Calculated properties

According to r²SCAN, BaNH in R3m has a net magnetic moment of 0.00 μB/atom.
According to r²SCAN, sulvanite-type Cu3TaS4 has a mean electron effective mass of 1.26 m_e.
According to r2SCAN+rVV10, K2HgSe2 in Pbam has a formation energy of -1.00 eV/atom.
According to r2SCAN, from the Fermi surface, ReGa3 in Cmmm has a mean plasma frequency of 0.79 eV.
According to r2SCAN+D4, Ta2Te in P4/nmm has a net magnetic moment of 0.00 μB/atom.
At the r2SCAN+rVV10 level, CsMgAuTe2 in I-4m2 shows a volume of 32.0 Å³/atom.
According to HSE, Zn2Se7 in C2 has a theoretical band gap of 1.56 eV.
According to r2SCAN+rVV10, Zr(SCN)2S in P-1 has a theoretical least direct gap of 1.61 eV.